First-principles data

Formula  Symmetry  System  Functional  Remark  Result
clean Ru(0001)  -  Cl atom (bonded to 3 Ru of the surface) of the adsorbed product of the step MoO2Cl2 → MoO2Cl* + Cl*, coverage 0.99 per nm²  PBEsol ΔSCF on r2SCAN+rVV10 geometries  its lab check passed, but had no case like this; the product may have lower forms  Fermi-referenced Cl 2p3/2 XPS binding energy calibrated to a single measured peak 198.92 eV
single Li adatom on freestanding graphene with a trivacancy (V3)  -  -  HSE06+rVV10 on r2SCAN+rVV10 geometries  the same calculation in r2SCAN+rVV10 missed its lab check  binding energy at the most stable site, relative to the free atom (positive = bound) 3.29 eV; energy at the top of the pass-through barrier, relative to the atom far from the sheet -2.96 eV; relative energy of the deepest site (zero: adatom on pristine sheet) -1.97 eV; ΔETS for passing through the sheet (ref. adatom on pristine sheet) -1.63 eV
clean monoclinic ZrO2(-111) surface  -  Cl atom (bonded to 2 Zr of the surface) of the adsorbed product of the step MoO2Cl2 → MoO2Cl* + Cl*, coverage 0.75 per nm²  r2SCAN on r2SCAN+rVV10 geometries  the product may have lower forms  Bader charge on Cl in the ground state -0.71 e; final-state partial charge on Cl from Bader analysis, including the charge of the core hole 0.02 e; screening electrons gained by the adsorbate with the core hole (Bader count, which overstates charge transfer) 0.22
W adatom at a close-packed Ag(100) step  -  -  r2SCAN+rVV10  the adatom is metastable, as it's lower once it enters or rearranges the surface  total-energy difference, adatom at the base of the step minus adatom on the terrace -0.525 eV
an isolated pair of neutral Ga and Ba atoms  -  lowest electronic state found, classical scattering by the repulsive part of the potential, by centre-of-mass energy  scalar-relativistic MP2  not checked against measurements  transport cross section at 100 eV 4.95 Å²; transport cross section at 300 eV 3.02 Å²; transport cross section at 1000 eV 1.68 Å²; transport cross section at 3000 eV 0.883 Å²
layered hexagonal (held flat) AlN with Dy on 33.3% of the cation sites  -  stress-free, one quasi-random Al32Dy16N48 cell  r²SCAN  not checked against measurements  lattice parameter a 3.523 angstrom; cell length c 4.603 angstrom
the gas-phase dissociative electron attachment e⁻ + TiH(NHMe)3 → TiH(NHMe)2 + NHMe⁻  -  -  B2GP-PLYP-D3(BJ)//ωB97X-D3(BJ)  not checked against measurements  thermochemical threshold Eth(0 K) 3.43 eV
H-terminated Ge(110)  -  reaction SiH4(g) + H* → SiH3* + H2(g) (exchange with a surface group; the molecule's Si atom gives one of its own H atoms to the leaving group, and takes the surface's) at a surface Ge atom, 1.36 nm² cell  rev-vdW-DF2//r2SCAN+rVV10  not checked against measurements  adsorption energy of the reactant before it reacts (negative values mean binding) -0.13 eV; reaction energy with both reactants and products at infinite separation -0.25 eV; pre-desorption reaction energy, from separated reactants to adsorbed products -0.29 eV; E_des of the gaseous product 0.04 eV
gas-phase reaction Ti(NMe2)4(NHMe2) → Ti(NMe2)4 + HNMe2  -  -  PBE0-D3(BJ)  not checked against measurements; a ligand is only loosely held  enthalpy of bond dissociation at 298 K 22.3 kJ mol⁻¹; ΔS_rxn at 298 K and 1 bar 155 J/(mol K)
an O vacancy near the interface of SiO2 on Si(110)  -  0.6 Å into the amorphous SiO2 from interface 2, at a site bonded to 2 Si  HSE  one site in one model  net magnetic moment (spin only) in charge state +2 0.00 μB; minimum silicon–silicon separation across the vacancy in the +2 charge state 4.77 angstrom
hexagonal gallium(III) nitride  -  iron at an interstitial site, charge +3, spin 5/2, about C3v symmetry, nucleus: Ga with 4 N at 1.84 to 2.15 Å and 1 Fe at 2.43 Å, 2.43 Å from the atom with the most spin, mean of 3 alike  DD-PBE0 on HSE06 geometries  -  CQ(⁶⁹Ga) -53.6 MHz; Voronoi spin population of the atom -0.004 electrons
InGaZnO4 (amorphous)  -  Ga atom (bonded to 6 O; 3.92 Å from the defect) at interstitial H (charge +1; as a hydroxyl; nearest metals Ga at 2.3 Å, In at 2.6 Å, Ga at 2.6 Å, Zn at 2.7 Å and Ga at 2.9 Å)  r²SCAN  such values missed their lab check; a learned potential made the glass  ⁷¹Ga NMR quadrupolar coupling parameter C_Q -6.9 MHz; asymmetry parameter η of the electric field gradient tensor 0.89
AlF2* on Al-terminated Al3Ti(110)  -  -  RPBE//rev-vdW-DF2  the same calculation in rev-vdW-DF2 missed its lab check  reaction energy of formation from solid aluminum, gaseous HF and gaseous H2 -3.35 eV
atomic bromine on the aluminum-terminated (110) face of γ-TiAl  -  -  detailed balance with unit sticking on rev-vdW-DF2  this method missed its lab check on binding energies  log10 of the desorption rate constant in s⁻¹ at 200 °C -19.0; log10 of the desorption rate constant in s⁻¹ at 300 °C -13.2; log10 of the desorption rate constant in s⁻¹ at 400 °C -9.2
VSi2 (vanadium disilicide)  P6_222, #180  cobalt-for-silicon substitution  GGA-PBEsol  not checked against measurements; it's magnetic in only some functionals  formation energy relative to the most stable Co site in the extreme V-rich limit, where a native defect has zero formation energy 0.00 eV; formation energy relative to the most stable Co site in the extreme Si-rich limit, where a native defect has zero formation energy 4.22 eV; relative formation energy of Co (most stable site = 0) at chemical potentials midway between the two limits 1.56 eV
amorphous indium gallium oxide with an atomic In:Ga ratio of 1:1  -  O atom (bonded to 3 Ga at 1.82 to 2.05 Å), defect-free, quenched sample 3  r²SCAN  such values missed their lab check; a learned potential made the glass  ¹⁷O C_Q 4.56 MHz; asymmetry parameter η of the electric field gradient tensor 0.65
the gas-phase dissociative ionization e⁻ + BMeF2 → BMeF + F⁺ + 2 e⁻  -  -  B2GP-PLYP-D3(BJ)//ωB97X-D3(BJ)  not checked against measurements  thermochemical threshold Eth(0 K) 24.71 eV
polar orthorhombic (Pca21) ZrO2 with Ga on 6.25% of the cation sites and compensating vacancies on 1.56% of the O sites  -  (001) film at -2% biaxial strain, one quasi-random Zr30Ga2O63 cell  r2SCAN+rVV10  -  average volume per cation 32.81 Å3; average anion off-centring along the polar direction, relative to the fluorite sites 0.254 angstrom; average in-plane stress (positive = tensile, negative = compressive) -9.1 GPa
TiO2 in the rutile structure with Y on 2 of the Ti sites and 1 O site left vacant in 8 formula units  -  lowest arrangement found, (110) film at -2% biaxial strain, space group Cm, the ideal rutile cell's axes a ≤ b, single domain at 0 K and fixed strain  GGA-PBEsol  the same calculation in r2SCAN+rVV10 missed its lab check; for one orientation of the dopants; the cell is polar, so this may be a frozen ferroelectric's response; its symmetry isn't settled; undoped rutile TiO2 comes out much too soft  minimum eigenvalue of the total (electronic + ionic) dielectric tensor 15.5; middle eigenvalue of the static dielectric tensor 38.1; lower bound on the highest principal static permittivity 42
interstitial O in amorphous In2O3  -  at a site where it rests at charge 0 as a peroxide ion, with O bonded to In at 2.23 Å, In at 2.31 Å, In at 2.49 Å, and O bonded to In at 2.16 Å, In at 2.43 Å  HISS  a learned potential made the glass; not checked against measurements, and a related check on crystals missed; a single hole may be bound too weakly; one site in one model  charge-state transition level (0/-1) under the CBM 0.57 eV; charge-state transition level (-1/-2) under the CBM 1.36 eV; charge-state transition level (0/-1) referenced to the VBM 2.26 eV; charge-state transition level (-1/-2) referenced to the VBM 1.47 eV
reaction CoCl2(g) → CoCl(g) + Cl(g)  -  -  CCSD(T)//ωB97X-D3(BJ)  not checked against measurements; spin-contaminated  bond cleavage energy at 0 K 4.43 eV
amorphous indium gallium zinc oxide with an atomic ratio of In:Ga:Zn = 3:1:1  -  O atom (bonded to 4 In at 2.10 to 2.35 Å), defect-free, quenched sample 2  r²SCAN  such values missed their lab check; a learned potential made the glass  ¹⁷O C_Q 3.19 MHz; asymmetry parameter η of the electric field gradient tensor 0.73
decomposition of surface-bound SiH2CH3 to surface-bound CH3 and SiH2 on silicon-terminated C54-TiSi2(111)  -  -  r2SCAN+rVV10//rev-vdW-DF2  not checked against measurements  reaction energy relative to isolated adsorbed species, without coadsorbate interactions 0.23 eV
CF4/Si0.5Ge0.5(100)-p(2×2), bare surface, buckled dimers  -  coverage 0.82 per nm², intact  r2SCAN+rVV10  this method missed its lab check; one random arrangement of the alloy  E_ads (negative for stable adsorption) -0.23 eV
SiHFBr⁻ formation by gas-phase elimination of atomic F from SiHF2Br⁻  -  -  ωB97M-V//ωB97X-D3(BJ)  not checked against measurements  dissociation energy (T = 0 K) 4.57 eV
gas-phase dissociative electron attachment e⁻ + LaH(NHMe)2 → LaH(NHMe) + NHMe⁻  -  -  PBE0-D3(BJ)//ωB97X-D3(BJ)  not checked against measurements  thermochemical threshold Eth(0 K) 3.36 eV
amorphous In-Ga-Zn oxide (In:Ga:Zn = 5:1:6)  -  O atom (neighbours Ga at 1.80 Å (which has 3 O), Zn at 2.10 Å (4 O), In at 2.32 Å (6 O), In at 2.34 Å (6 O); 2.58 Å from the defect) at an O vacancy (charge +1; the missing O was bonded to 1 In, 1 Ga and 2 Zn; nearest metals Ga at 1.7 Å, Zn at 1.8 Å, Zn at 2.0 Å, In at 2.6 Å and Zn at 3.3 Å)  HSE06 on r2SCAN geometries  a learned potential made the glass; this form is never the stable one in HSE06  s-like net spin within the atom's PAW radius 0.003 electrons; l = 1 projected spin population in the atom's PAW augmentation sphere 0.050 electrons
electron-impact fragmentation of ScCl3 gas into the cation ScCl2⁺ and the atomic anion Cl⁻  -  -  PBE0-D3(BJ)//ωB97X-D3(BJ)  not checked against measurements  thermochemical threshold Eth(0 K) 8.69 eV
wurtzite-structure Al0.67Sc0.33N containing 8.33 at.% zinc and 8.33 at.% titanium relative to total cations  -  stress-free, one quasi-random Al24Sc16Ti4Zn4N48 cell  r²SCAN  the same calculation in r2SCAN+rVV10 missed its lab check  basal-plane high-frequency permittivity ε∞,11, 3 ∥ c 5.46; high-frequency dielectric constant parallel to the c axis 5.84
scandium–copper neutral-atom pair in isolation  -  lowest electronic state found, the interaction energy over the bare nuclei's repulsion  scalar-relativistic r2SCAN  not checked against measurements  screening function Φ(R = 0.5 Å) 0.0627; screening function Φ(R = 0.6 Å) 0.0388; screening function Φ(R = 0.7 Å) 0.0250; screening function Φ(R = 0.8 Å) 0.0169; screening function Φ(R = 0.9 Å) 0.0117; screening function Φ(R = 1 Å) 0.00812
substitutional Si on the Cu site at the metastable variant of the Σ5 (310)[001] symmetric tilt grain boundary in θ-CuAl2  -  substituting for Cu 3.0 Å from the boundary plane, one solute atom per 0.91 nm²  r²SCAN  not checked against measurements  impurity segregation energy with respect to a substitutional lattice site in bulk CuAl2 (negative if bound) 0.08 eV
CH3OH* dissociation to CH2OH* and H* on the Mo(110) surface at a Cp precoverage of 2.3 nm⁻²  -  1.75 nm² cell  optB88-vdW//rev-vdW-DF2  the same calculation in rev-vdW-DF2 missed its lab check on clean surfaces' barriers; the clean surface's cell may differ in width  change in apparent activation energy relative to the clean surface, both measured from the gas phase 0.13 eV